With mBEEF, we obtain for the (110) surface of CrNi4 (I4/m) (11.7 Å film) (remark: doubtful: it includes the strain energy of another functional's geometry) a surface energy σ of 2.70 J/m2. With PBEsol, we obtain for the (100) surface of Ta3Al2 (P4/mbm) (10.4 Å film) a surface energy σ of 2.86 J/m2. Calculations on the (11-20) surface of Ca2Ni3CuSi2 (P3m1) (7.9 Å film) with PBEsol yield a surface energy σ of 1.56 J/m2. Calculations on a tetragonal SrCuRhSb2(100) slab (P4/nmm, tetragonal) (9.1 Å film) with PET-OMAD-S (machine-learned potential) yield a surface energy σ of 0.71 J/m2. Calculations on an orthorhombic AgCu6(110) slab (Immm, orthorhombic) (10.5 Å film) with PBEsol yield a surface energy σ of 1.47 J/m2. With PET-OMat-S (machine-learned potential), we obtain for the (111) surface of VMo (Fd-3m) (10.5 Å film) a surface energy σ of 3.02 J/m2. Calculations on the (001) surface of CaNiSi2 (Cmcm) (5.8 Å film) with r2SCAN yield a surface energy σ of 1.35 J/m2. With vdW-DF3-opt1, we obtain for the (11-20) surface of YScAl2N4 (R3m) (4.7 Å film) (remark: doubtful: it includes the strain energy of another functional's geometry) a surface energy σ of 2.59 J/m2. With r2SCAN+rVV10, we obtain for an orthorhombic GaO(010) slab (Immm, orthorhombic) (9.9 Å film) a surface energy σ of 0.75 J/m2. Calculations on a rhombohedral KLiTlSb(11-20) slab (R3m, rhombohedral) (9.4 Å film) with rSCAN (remark: doubtful: it includes the strain energy of another functional's geometry) yield a surface energy σ of 0.35 J/m2. Calculations on a tetragonal Y2PtIn(110) slab (P4/mmm, tetragonal) (10.0 Å film) with r2SCAN yield a surface energy σ of 0.97 J/m2. Calculations on a rhombohedral LaFe2Si(11-20) slab (R-3m, rhombohedral) (4.0 Å film) with PBEsol+SOC (remark: doubtful: it includes the strain energy of another functional's geometry) yield a surface energy σ of 1.79 J/m2. With LDA, we obtain for an orthorhombic Hf2TaMoSi2(100) slab (Pmn2_1, orthorhombic) (3.5 Å film) (remark: doubtful: it includes the strain energy of another functional's geometry) a surface energy σ of 2.78 J/m2. Calculations on a tetragonal Cs2TeCl4Br2(100) slab (I4/mmm, tetragonal) (3.8 Å film) with r2SCAN yield a surface energy σ of 0.12 J/m2. With LDA, we obtain for a hexagonal TiPdGe(11-20) slab (P6_3mc, hexagonal) (6.3 Å film) (remark: doubtful: it includes the strain energy of another functional's geometry) a surface energy σ of 2.11 J/m2. With rev-vdW-DF2, we obtain for a rhombohedral Cd3Zn2SeTe4(11-20) slab (R3m, rhombohedral) (8.8 Å film) (remark: doubtful: it includes the strain energy of another functional's geometry) a surface energy σ of 0.32 J/m2. With HISS, we obtain for an orthorhombic PdAg2(001) slab (Pnma, orthorhombic) (9.1 Å film) (remark: doubtful: it includes the strain energy of another functional's geometry) a surface energy σ of 0.98 J/m2. With LDA, we obtain for a monoclinic Mg2CdZnSe4(010) slab (Cm, monoclinic) (4.2 Å film) (remark: doubtful: it includes the strain energy of another functional's geometry) a surface energy σ of 0.47 J/m2. Calculations on an orthorhombic Nb2Mo3Si10(010) slab (Fmmm, orthorhombic) (8.0 Å film) with TM (remark: doubtful: it includes the strain energy of another functional's geometry) yield a surface energy σ of 2.51 J/m2. With PBEsol, we obtain for a monoclinic K2ZrF6(010) slab (C2/c, monoclinic) (11.4 Å film) a surface energy σ of 0.30 J/m2. With vdW-DF2, we obtain for the (11-20) surface of LaAuO (R-3m) (10.1 Å film) (remark: doubtful: it includes the strain energy of another functional's geometry) a surface energy σ of 0.74 J/m2. With HSE06, we obtain for an orthorhombic CrIr(100) slab (Pmma, orthorhombic) (8.3 Å film) (remark: doubtful: it includes the strain energy of another functional's geometry) a surface energy σ of 2.65 J/m2. With vdW-DF-C09, we obtain for a tetragonal BaMgIn3(100) slab (I-4m2, tetragonal) (7.2 Å film) (remark: doubtful: it includes the strain energy of another functional's geometry) a surface energy σ of 0.94 J/m2. Calculations on a tetragonal Mg5LaAg4(110) slab (P4/mmm, tetragonal) (9.3 Å film) with r2SCAN+D3(BJ)+SOC (remark: doubtful: it includes the strain energy of another functional's geometry) yield a surface energy σ of 1.09 J/m2. Calculations on a scheelite RbReO4(001) slab (16.2 Å film) with PBEsol yield a surface energy σ of 0.14 J/m2. Calculations on the (100) surface of Ca6ZnAl (I4/mmm) (7.9 Å film) with HSEsol (remark: doubtful: it includes the strain energy of another functional's geometry) yield a surface energy σ of 0.61 J/m2. Calculations on the (100) surface of Ag3PTe4 (Pmn21) (17.3 Å film) with PBEsol yield a surface energy σ of 0.24 J/m2. With r2SCAN+SOC, we obtain for a rhombohedral FrLuS2(11-20) slab (R-3m, rhombohedral) (7.9 Å film) a surface energy σ of 0.49 J/m2. With PET-OMat-S+D3(BJ) (machine-learned potential), we obtain for an orthorhombic BaSrSi(100) slab (Pnma, orthorhombic) (8.4 Å film) a surface energy σ of 0.60 J/m2. With PBEsol, we obtain for a tetragonal NbSiSb(101) slab (P4/nmm, tetragonal) (6.6 Å film) a surface energy σ of 1.83 J/m2. With PBEsol, we obtain for a tetragonal MgEr2(001) slab (I4/mmm, tetragonal) (13.2 Å film) (remark: doubtful) a surface energy σ of 0.91 J/m2. Calculations on the (11-20) surface of PbSnTe2 (R-3m) (6.7 Å film) with PET-OMat-S (machine-learned potential) yield a surface energy σ of 0.40 J/m2.